* CuZnO₂ (#160): MACE-MPA-0 (machine-learned potential) formation energy -1.02 eV per atom
* RhCo (#227): DFT-PBEsol (remark: doubtful: it includes the strain energy of another functional's geometry) formation energy 0.10 eV per atom
* SrSnHfZrO₆ (#160): DFT-PBE formation energy -2.89 eV per atom
* TbVB₄ (#55): DFT-PBE formation energy -0.70 eV per atom
* ordered Sr₀.₅Ca₀.₅TiO₃ (#44): DFT-PBE (remark: doubtful: it includes the strain energy of another functional's geometry) formation energy -3.10 eV per atom
* ordered W₀.₅Mo₀.₅O₃ (#123): SCAN (remark: doubtful: it includes the strain energy of another functional's geometry) formation energy -2.14 eV per atom
* InTe (R3m): r²SCAN+D3(BJ) (remark: doubtful: it includes the strain energy of another functional's geometry) formation energy -0.45 eV per atom [experimental value: InTe (I4/mcm): formation enthalpy -17.2 kcal/mol (298 K)]
* InSbAlAs3 (Imm2): DFT-r2SCAN formation energy -0.11 eV per atom
* Fe2Si5 (P4/mmm): DFT-PBE formation energy -0.26 eV per atom
* Sr₂ZrPbO₆ (#225): DFT-PBEsol formation energy -2.53 eV per atom
* GeIn₂Sb₂Te₇ (#156): DFT (LDA) formation energy -0.17 eV per atom
* NaAuTe (#129): PBE+SOC formation energy -0.41 eV per atom
* Ta₂Al₃C₄ (#194): MACE-MPA-0 (machine-learned potential) formation energy -0.32 eV per atom
* BaFe₂P₂I₂ (#71), ferromagnetically ordered: DFT (LDA) (remark: doubtful: it includes the strain energy of another functional's geometry) formation energy -0.54 eV per atom
* ordered Ge₀.₅Sn₀.₅TiC (#156): PET-MAD-S 1.6 (machine-learned potential) formation energy 0.12 eV per atom
* ordered Sn₀.₀₆₂₅Ge₀.₀₆₂₅Si₀.₈₇₅ (#111): revPBE (remark: doubtful: it includes the strain energy of another functional's geometry) formation energy 0.05 eV per atom
* V₃Ni₂₀B₆ (#225): DFT-PBE formation energy -0.31 eV per atom
* SrFeCO₂ (#123), ferromagnetically ordered: DFT (LDA) (remark: doubtful: it includes the strain energy of another functional's geometry) formation energy -1.02 eV per atom
* ordered Zr₀.₂Ti₀.₈N (#87): MACE-MPA-0 (machine-learned potential) formation energy -1.73 eV per atom
* Cd₆S₄SeTe (#156): AM05 formation energy -0.53 eV per atom
* Hg₃SeTe₂ (#156): DFT-PBE formation energy -0.17 eV per atom
* chromium(II) hydride (CrH₂) (#225): DFT (LDA) (remark: not the ground state) formation energy -0.13 eV per atom
* ordered PbHf₀.₅Ti₀.₅O₃ (#99): SCAN (remark: doubtful: it includes the strain energy of another functional's geometry) formation energy -2.69 eV per atom
* VMoTe₄ (#187): r²SCAN+rVV10 (remark: doubtful: it includes the strain energy of another functional's geometry) formation energy -0.35 eV per atom